crystal & symmetry & system & functional & result \\
\hline
TiV$_{14}$W intermetallic & Cmmm & - & r²SCAN & formation energy per atom 0.01 eV/atom \\
tantalum nickel phosphide (Ta$_2$NiP) & Amm2 & - & r²SCAN & ε$_2$^inter(3 eV) 16; ε$_2$^inter(5 eV) 12 \\
nickel rhodium selenide (Ni$_2$RhSe$_6$) & C2/m & - & r²SCAN+rVV10 & volume per atom 18.5 Å^3/atom \\
calcium ruthenium copper germanide (Ca$_2$RuCu$_3$Ge$_4$) & P$\bar{4}$m2 & - & r²SCAN & real dielectric function ε$_1$(633 nm) -7.5; imaginary part of the dielectric function at 633 nm 12 \\
nickel rhodium palladium silicide (Ni$_2$RhPdSi$_2$) & P4mm & - & r²SCAN & intraband plasma frequency 3.84 eV; rms electron group velocity at E$_F$ 4.72 ×10⁵ m/s; ρ·λ 16.5 ×10⁻¹⁶ Ω m²; minimum plasma frequency 3.50 eV; maximum plasma frequency 4.00 eV; figure of merit ρλ along the optimal transport axis 15.9 ×10⁻¹⁶ Ω m² \\
rhodium iridium selenide (Rh$_2$IrSe$_6$) & C2/m & - & r²SCAN & mean Bader charge on rhodium atoms 0.28 e; mean Bader charge on iridium atoms 0.23 e; mean Bader charge on selenium atoms -0.13 e \\
CaLaCu2 & P63/mmc & - & r²SCAN & modulus of the lanthanum nuclear quadrupole coupling e²Qq/h 10.0 MHz; highest ν$_{NQR}$(La) 2.15 MHz; main component V$_{zz}$ of the EFG tensor at Cu -0.36 ×10²¹ V/m²; asymmetry parameter of the electric field gradient at Cu 0.00; modulus of the copper nuclear quadrupole coupling e²Qq/h 1.91 MHz; highest ν$_{NQR}$(Cu) 0.957 MHz \\
cesium potassium osmium oxide (CsK$_2$OsO$_4$) & I$\bar{4}$m2 & - & r²SCAN & number of electrons in occupied 5p states per Cs atom 5.9; normalized first moment of the occupied Cs 5p projected density of states about the VBM -8.28 eV; number of electrons in occupied 3p states per K atom 6.0; normalized first moment of the occupied K 3p projected density of states about the VBM -14.23 eV; number of electrons in occupied 5d states per Os atom 5.4; normalized first moment of the occupied Os 5d projected density of states about the VBM -4.63 eV \\
Cs2UOCl5 & I4mm & - & r²SCAN+U & minimum U–O interatomic distance 1.81 Å; minimum U–Cl interatomic distance 2.59 Å; minimum Cs–Cl interatomic distance 3.71 Å \\
Rb$_2$CsGe$_2$I$_7$ & C2/m & - & r²SCAN+rVV10 & modulus of the rubidium nuclear quadrupole coupling e²Qq/h 3.68 MHz; highest ν$_{NQR}$(Rb) 1.84 MHz; main component V$_{zz}$ of the EFG tensor at Ge 1.21 ×10²¹ V/m²; asymmetry parameter of the electric field gradient at Ge 0.51; modulus of the germanium nuclear quadrupole coupling e²Qq/h 5.72 MHz; highest ν$_{NQR}$(Ge) 0.933 MHz \\
lithium strontium palladium arsenide (LiSrPdAs$_2$) & I$\bar{4}$m2 & - & r²SCAN & formation energy per atom -0.96 eV/atom \\
Ba2MgIr4Ge4 & Cmcm & 193Ir Mössbauer spectrum & r²SCAN & mean isomer shift δ with respect to metallic iridium -0.25 mm/s \\
lithium barium protactinium oxide (Li$_2$Ba$_3$PaO$_6$) & P$\bar{3}$m1 & - & r²SCAN & visible light transmittance of a 10 nm film 96 %; hyperbolic bandwidth 0.74 eV; average interband ε₂ between 800 and 2500 nm 0.37 \\
yttrium nickel boride (YNi$_2$B) & P6$_2$22 & - & r²SCAN & average volume of yttrium atoms by Bader partitioning 13.9 Å3; average volume of nickel atoms by Bader partitioning 14.7 Å3; average volume of boron atoms by Bader partitioning 10.3 Å3 \\
Y$_4$Rh$_3$Ga$_{16}$ intermetallic & P4/mmm & - & r²SCAN & number of electrons in occupied 4p states per Ga atom 2.0; band center ε_4p − E$_F$ of occupied Ga states -3.49 eV \\
K2Li4BiSb & Pmm2 & - & r²SCAN+rVV10 & formation energy per atom -0.64 eV/atom \\